Compound	Space group	Case	Theory	Remark	Result
monoclinic hafnium dioxide	P2_1/c, No. 14	F interstitial paired with a S atom occupying an O lattice site, lowest formation energy configuration for each q	HSE06	it may have changed its form; not checked against measurements	thermodynamic transition level ε(+1/-1) relative to the valence band maximum under +2% biaxial strain in the (001) plane 2.716 eV
(101) face of alpha-cristobalite SiO2 carrying 4.9 hydroxyls per square nanometre as single silanols	-	C atom (in C2H6ClO3Si; bonded to 3 H and O) of the adsorbed product of the step O-SiMe2Cl* + O3 → O-SiMeCl(OOOMe)* (earlier: SiMe2Cl2 binds at O-H and loses Cl as HCl), areal coverage of 0.61 per square nanometer	HSE06 ΔSCF on r2SCAN+rVV10 geometries	not checked against measurements; the product may have lower forms	core-level C 1s binding-energy shift (relative to C bonded to 3 H and Si in gaseous SiMe2Cl2) 1.79 eV